First-principles data

bixbyite In$_2$O$_3$, substitutional Na on the In site, In sublattice position coordinated by 6 O atoms, mean separation 2.18 Å, total spin magnetization 1 μB (charge state -1), 0 μB (charge state -2) by HSE06 + one-dimensional multiphonon theory (remark: one charge is never the lowest (negative U); the host also self-traps holes; from an extrapolated curve; near or past the s-wave limit, so it only shows fast capture; such values missed their lab check badly, and real capture can be far faster) → direct multiphonon capture cross-section at 300 K (hole capture at charge -2) 3.4e-13 cm², direct multiphonon capture cross-section at 150 K (hole capture at charge -2) 5.4e-13 cm², direct multiphonon capture cross-section at 450 K (hole capture at charge -2) 2.7e-13 cm², direct multiphonon capture coefficient at 300 K (hole capture at charge -2) 1.8e-06 cm³/s, activation energy of the capture cross-section near 300 K (hole capture at charge -2) -0.02 eV
monoclinic HfO$_2$($\bar{1}$11) bearing 2.3 terminal OH and 2.3 bridging OH per nm² (hydroxylated), reaction O-InMe2* + H2O → O-InMe(OH)* + CH4 (co-reactant's ligand exchange; following O-H* + InMe3 → O-InMe2* + CH4; the grafted In is bonded to one O and one OH of the surface), 1.31 nm² supercell by r2SCAN+rVV10 → highest occupied level of the slab (before the step, relative to vacuum) -6.46 eV, lowest unoccupied level of the slab (before the step, relative to vacuum) -1.91 eV, change in the cell's outward dipole (at the transition state, from the surface before the step) 0.29 e Å
reaction of adsorbed ZrF$_4$ with adsorbed AlI$_3$ to adsorbed AlFI$_3$ and adsorbed ZrF$_3$ on Al-terminated D0₂₃-ZrAl$_3$(110) by rev-vdW-DF2 (remark: this method puts whole depositions too far uphill) → reaction energy (each species adsorbed separately) 1.50 eV
HF-induced splitting of AlCl2(H2O)-SbH2 (AlSb model cluster) at its Al–Sb bond under aqueous conditions, 3 additional explicit waters, etchant concentration 1 mol/L, via initial coordination of the entering group to the metal by r2SCAN-D4/SMD//B3LYP-D4 (remark: this method missed its lab check; the change with temperature is unreliable; the metal has fewer neighbors than in many solids, so may react far more easily than its film; the metal may hold too few waters; ωB97M-V's barriers on metals are below measured ones) → log10 of the Eyring rate per bond in s⁻¹ (80 °C, 1 mol/L of etchant) 7.1
hydroxylated β-Ga2O3(010), with 5.8 terminal OH and 5.8 bridging OH per nm², surface O atom (bonded to H and Ga, and to Ga of the adsorbate; 0.3 Å below the adsorbate-free surface's top heavy atom) beside the adsorbed product of the step O-GaEt2* + H2O → O-GaEt(OH)* + C2H6 (earlier: GaEt3 binds at O-H and loses Et as C2H6), coverage 0.73 per nm² by r2SCAN on r2SCAN+rVV10 geometries (remark: the product may have lower forms) → Bader charge of O (ground state) -1.30 e, Bader charge of O (with the core hole, counting its charge) -0.80 e
the reaction SiH2Cl2* → SiHCl2* + H* on Si-terminated tetragonal WSi2(112) precovered with 4.8 CH3 per nm², 1.24 nm² cell by rev-vdW-DF2 (remark: not checked against measurements; the surface itself rearranges; the layer rearranges into a higher form than its reference, and a lower one may exist) → reaction energy (each species adsorbed separately) -0.31 eV
diamond (C), Be–Mg complex (Be$_{C}$–Mg$_{C}$), charge 0, spin 1, about C3v symmetry, nucleus: C with 4 C at 1.53 to 1.55 Å, 2.38 Å from the atom with the most spin, mean of 3 alike by PBEsol on HSE06 geometries → isotropic ¹³C hyperfine coupling a 9.93 MHz, axial ¹³C hyperfine coupling b (A∥ = a + 2b) 2.08 MHz, net spin on the atom (in its Voronoi cell) 0.030 electrons
F-terminated m-HfO$_2$($\bar{1}$11) (18.3 F nm⁻²), reaction Hf* + 4 F* + 2 Htfac(g) → Hf vacancy + HfF2(tfac)2(g) + 2 HF(g) (tfac = trifluoroacetylacetonate) at a top Hf atom (originally bonded to 6 F; already out on the surface, 6.3 Å from its lattice site), 1.31 nm² cell of a rebuilt version of the surface by RPBE//r2SCAN+rVV10 (remark: r2SCAN+rVV10 missed its lab check on which materials etch; the surface has many rebuilt forms, and lower ones may exist; the surface is metastable, as it has a lower form) → overall reaction energy per atom removed 1.22 eV
Si-O hydrolysis step in acidic wet etching of SiO$_2$ (modeled by the Si(OSiH$_3$)(OH)$_2$-OSiH$_3$ cluster) with aqueous H$_3$O⁺, 1 explicit waters beyond the reactants, c(etchant) = 1 mol/L, associative by LC-ωPBE-D3(BJ)/SMD//B3LYP-D4 (remark: this method missed its lab check; with so few waters the barrier may be far off) → Gibbs energy barrier at 25 °C (largest rise from the reactants or any minimum reached first) 80.3 kJ/mol, log10 of the Eyring rate per bond in s⁻¹ (25 °C, 1 mol/L of etchant) -1.3
Al(CH$_3$)$_2$Cl* → Al(CH$_3$)Cl* + CH$_3$* on the (110) face of CoAl, Al/Co-terminated, with 6.6 CH$_3$ nm⁻² preadsorbed, surface cell area 0.91 nm² by harmonic transition-state theory on RPBE//rev-vdW-DF2 (remark: the layer rearranges into a higher form than its reference, and a lower one may exist; an adsorbed state may be short-lived; the barrier may be too high, as the path starts above the reactants' lowest state; the saddle has no imaginary mode on a rigid slab; may be too fast, as any rise to the separated fragments isn't counted; the reactant is unbound in this method, so this means little) → log10 of the forward rate constant in s⁻¹ (200 °C) 1.3, log10 of the forward rate constant in s⁻¹ (300 °C) 3.2, log10 of the forward rate constant in s⁻¹ (400 °C) 4.6
regular Si-O bond near the a-HfO$_2$/a-SiO$_2$ interface, 1.3 Å into the amorphous SiO2 from interface 1, total charge 0, reaction: among the atoms of Si-O + NH3, a step that breaks Hf-O, Hf-O, Si-O, Si-N and N-H and forms Si-N and O-H by r2SCAN+rVV10 (remark: one path at one site in one model; may include a change elsewhere in the stack; not checked against measurements) → reaction energy (final less initial state) 0.50 eV
bare (110)-oriented surface of rutile-structured TiO$_2$, O atom (in ClMoO2; bonded to Mo) of reacted MoO2Cl2 (split into ClMoO2 (on O and Ti) and Cl (on Ti)), adsorbate coverage of 0.87 per nm² by r2SCAN on r2SCAN+rVV10 geometries (remark: other products may be lower) → Bader charge of O (ground state) -0.73 e, Bader charge of O (with the core hole, counting its charge) -0.48 e, adsorbate's gain of Bader electrons with the core hole (which overstates the charge transfer) 0.33